First-principles data

Cr2InB [P6_3/mmc, #194]
functional: DFT (r2SCAN)
density of states within about 0.2 eV of the Fermi level: 0.501 states/eV per atom
spin polarisation near the Fermi level: 30.69 %
largest spin moment on one atom: 1.431 μB

Zn2GaAl [C2/m]
functional: hybrid DFT (HSE06)
density of states within about 0.2 eV of the Fermi level: 0.281 states/eV per atom
mean Fermi velocity: 14.58 10⁵ m/s

BaCd2AuZn [I4mm]
functional: hybrid DFT (HSE06)
density of states within about 0.2 eV of the Fermi level: 0.538 states/eV per atom

Be5Ti [P6/mmm, #191], lattice parameters set to Be5Zr values
functional: MS2
density of states within about 0.2 eV of the Fermi level: 0.334 states/eV per atom

Ti3RhAl3Sn2 [P-62m, #189]
functional: DFT (r2SCAN)
density of states within about 0.2 eV of the Fermi level: 1.003 states/eV per atom

Hg2AlBiO6 [R3, #146]
functional: PBEsol+SOC
density of states within about 0.2 eV of the Fermi level: 0.378 states/eV per atom

LiScCuAl [F-43m, #216], lattice parameters set to LiScAuAl values
functional: DFT (PBEsol)
density of states within about 0.2 eV of the Fermi level: 0.178 states/eV per atom
mean Fermi velocity: 3.131 10⁵ m/s

VAg3 [Pm-3m, #221]
functional: r2SCAN+rVV10
density of states within about 0.2 eV of the Fermi level: 0.514 states/eV per atom
mean Fermi velocity: 3.843 10⁵ m/s
spin polarisation near the Fermi level: 25.44 %
largest spin moment on one atom: 2.985 μB

RhGa [Pm-3m, #221], lattice parameters set to CoGa values
functional: DFT (r2SCAN)
density of states within about 0.2 eV of the Fermi level: 0.283 states/eV per atom
mean Fermi velocity: 6.081 10⁵ m/s
Drude plasma energy (mean over directions): 5.846 eV
resistivity times mean free path, ρλ (mean over directions): 13.31 10⁻¹⁶ Ω m²

BaSnZnSb2 [Cmc2_1, #36], at 3 GPa
functional: r2SCAN+SOC
density of states within about 0.2 eV of the Fermi level: 0.116 states/eV per atom

AgLa2Y [I-4m2], on the lattice of MgLa2Y
functional: DFT (r2SCAN)
remark: doubtful: the average over energy may be far from the value at the Fermi level itself, and can even change the other way
density of states within about 0.2 eV of the Fermi level: 1.687 states/eV per atom

NiCu3 [Pmmm]
functional: MS-B86bl
density of states within about 0.2 eV of the Fermi level: 0.532 states/eV per atom
mean Fermi velocity: 4.579 10⁵ m/s
energy relative to the I4/mmm structure: -1.27 meV/atom

Ti2Zr4B3C [C2, #5], lattice parameters set to Hf2Zr4B3C values
functional: hybrid DFT (HSE06)
density of states within about 0.2 eV of the Fermi level: 0.363 states/eV per atom

B2 IrAl, under biaxial strain of +0.75% in the (110) plane
functional: r2SCAN+rVV10
density of states within about 0.2 eV of the Fermi level: 0.239 states/eV per atom
mean Fermi velocity: 3.842 10⁵ m/s
energy relative to the unstrained cell: 2.122 meV/atom
mean in-plane stress, positive in tension: 3.350 GPa

CaAuZn2 [R3m, #160]
functional: MS0
density of states within about 0.2 eV of the Fermi level: 0.444 states/eV per atom
mean Fermi velocity: 7.232 10⁵ m/s

BaAuSi2Ge [I4mm]
functional: DFT (LDA)
density of states within about 0.2 eV of the Fermi level: 0.231 states/eV per atom

Ca2PdNiZn [Imm2, #44]
functional: hybrid DFT (HSE06)
density of states within about 0.2 eV of the Fermi level: 0.342 states/eV per atom
shear modulus (Hill average): 28.81 GPa
Young's modulus (Hill average): 74.56 GPa
Poisson's ratio (Hill average): 0.294
longitudinal speed of sound in a polycrystal: 4.443 km/s
transverse speed of sound in a polycrystal: 2.399 km/s

PtSn [P63/mmc], on the lattice of TiSn
functional: SOGGA
remark: doubtful: it relaxed to a cell whose proportions differ from the given one's by over 8%
density of states within about 0.2 eV of the Fermi level: 0.381 states/eV per atom
mean Fermi velocity: 8.966 10⁵ m/s

Zr2AgIn [Pmmm, #47]
functional: GAM
density of states within about 0.2 eV of the Fermi level: 1.088 states/eV per atom
mean Fermi velocity: 3.373 10⁵ m/s
Drude plasma energy (mean over directions): 4.461 eV
resistivity times mean free path, ρλ (mean over directions): 10.41 10⁻¹⁶ Ω m²

SnSiGe2 [Fmm2], +4.5% biaxial strain in the (010) plane, other dimensions held
functional: SOGGA
density of states within about 0.2 eV of the Fermi level: 0.087 states/eV per atom
energy relative to the unstrained cell: 41.29 meV/atom
mean in-plane stress, positive in tension: 5.240 GPa

LaCuGa2Al [I-4m2, #119], lattice parameters set to LaAgGa2Al values
functional: DFT (r2SCAN)
density of states within about 0.2 eV of the Fermi level: 0.265 states/eV per atom
Drude plasma energy (mean over directions): 4.115 eV
Drude plasma energy (in the basal plane): 4.446 eV
Drude plasma energy (along c): 3.357 eV
resistivity times mean free path, ρλ (mean over directions): 20.95 10⁻¹⁶ Ω m²
resistivity times mean free path, ρλ (in the basal plane): 19.24 10⁻¹⁶ Ω m²

WTaGe2Si2 [Amm2]
functional: DFT (r2SCAN)
density of states within about 0.2 eV of the Fermi level: 0.237 states/eV per atom
Drude plasma energy (mean over directions): 4.452 eV
resistivity times mean free path, ρλ (mean over directions): 17.53 10⁻¹⁶ Ω m²

Hf3TaN4 [Pmm2, #25], under uniaxial strain of +1.5% in the [100] direction
functional: DFT (r2SCAN)
density of states within about 0.2 eV of the Fermi level: 0.306 states/eV per atom
energy relative to the unstrained cell: 4.003 meV/atom
uniaxial stress, positive in tension: 7.423 GPa

Ba2Cu3O5 [Cmmm]
functional: DFT (r2SCAN)
density of states within about 0.2 eV of the Fermi level: 0.324 states/eV per atom
shear modulus (Hill average): 47.66 GPa
Young's modulus (Hill average): 124.1 GPa
Poisson's ratio (Hill average): 0.302
longitudinal speed of sound in a polycrystal: 5.264 km/s
transverse speed of sound in a polycrystal: 2.804 km/s